{"compound": "orthorhombic Sr3Mg2Au3In", "space_group": "#38", "method": "DFT (r2SCAN)", "width of hyperbolic range [eV]": 0.00, "mean interband ε2 from 800 to 2500 nm": 37}
{"compound": "triclinic Zn3In2O6", "space_group": "#1", "method": "DFT (r2SCAN)", "volume [Å³/atom]": 12.6}
{"compound": "Ba2Ag", "space_group": "C2/m", "method": "DFT (r2SCAN)", "resistivity times mean free path along worst axis [×10⁻¹⁶ Ω m²]": 39.3, "spin polarisation of current [%]": -1}
{"compound": "Cr4RhIr3", "space_group": "Pmma", "method": "DFT (r2SCAN)", "mean Bader basin volume (Cr) [Å³]": 9.7, "mean Bader basin volume (Rh) [Å³]": 15.9, "mean Bader basin volume (Ir) [Å³]": 18.0}